First-principles data

| crystal | symmetry | case | functional | remark | surface energy per unit area [J m⁻²] |
|---|---|---|---|---|---|
| Ga<sub>2</sub>PoSi(102) | I-42d, No. 122 | - | r²SCAN+rVV10 | - | 0.78 |
| GeH<sub>2</sub>Rb<sub>2</sub>(010) | P-1, No. 2 | - | r2SCAN | - | 0.12 |
| PbRa<sub>2</sub>(102) | Pnma, No. 62 | - | r2SCAN | - | 0.45 |
| NiCuAl4 | P4/mmm | (100) surface, no spin | r2SCAN | - | 1.56 |
| Bi<sub>3</sub>NbO<sub>7</sub>(010) | P-1, No. 2 | - | r2SCAN | - | 0.70 |
| Ag<sub>2</sub>CuPSe<sub>3</sub>Te(120) | Pmn2<sub>1</sub>, No. 31 | - | r2SCAN | perhaps lowered by a distortion | 0.19 |
| N<sub>5</sub>Sc<sub>2</sub>TiYZr(10-17) | R3m, No. 160 | - | r2SCAN | - | 1.65 |
| trifluoramine oxide(111) | Pa-3, No. 205 | - | r²SCAN+rVV10 | - | 0.09 |